{"formula": "SrLaZnRuO6", "sg": "Pc", "xc": "r2SCAN+rVV10", "theoretical density [g/cm³]": 6.63, "ΔE vs. competing phases [meV atom⁻¹]": -20, "crystal binding energy relative to isolated atoms [eV per atom]": 5.62}
{"formula": "omega-tungsten diboride", "case": "(101̄2) surface", "xc": "r2SCAN", "surface energy [J m⁻²]": 2.44}
{"formula": "monoclinic strontium titanium oxide Sr₂Ti₆O₁₃", "sg": "C2/m, #12", "xc": "r2SCAN", "bulk modulus B [GPa]": 140}
{"formula": "BiSeI", "sg": "Pnma", "xc": "r2SCAN+rVV10", "theoretical density [g/cm³]": 6.95, "ΔE vs. competing phases [meV atom⁻¹]": -20, "crystal binding energy relative to isolated atoms [eV per atom]": 2.73, "experiment": "density = 7.16 g/cm³ (298 K, X-ray)"}